According to MACE-MPA-0 (machine-learned potential), Ge1 Hf1 Si1 Ti1 (space group Pm, no. 6) has a volume of 17 Å³ per atom.